DFT results

* LaNi2Pt2Ga6 [Amm2]: OFR2 (remark: doubtful) mixing enthalpy with respect to P-6m2 LaPt4Ga6 and P-6m2 LaNi4Ga6 -2.693 meV atom⁻¹